## zinc-blende InP [F-43m]
HSE06 hybrid DFT results
formation energy: -0.3 eV/atom
expt.: formation enthalpy = -88.7 kJ/mol (298 K)

## Ni₂RhSc₃ [P4/mmm]
r2SCAN+rVV10 results
formation energy: -0.7 eV/atom

## PtTaTe₅ [Cmcm]
r2SCAN+D3(BJ) results
formation energy: -0.4 eV/atom

## Ag₃CuCs₄O₄ [Fmm2]
DFT-LDA results
formation energy: -0.9 eV/atom